Simulation summary

| formula | space group | system | functional | remark | κph along b (300 K, Peierls–Boltzmann equation, r²SCAN+U, mass substitution on one element) [W/mK] | r²SCAN+U Boltzmann transport lattice thermal conductivity κ_lat along c at 300 K with one element assigned a different mass [W/mK] |
|---|---|---|---|---|---|---|
| Bi2NiO6 | P4_2/mnm, No. 136 | temperature: 300, mass of: Bi, mass: 58.7 | Boltzmann equation in r2SCAN+U, with Bi's mass set to 58.7 | without scattering by spins | 12.58 | 15.63 |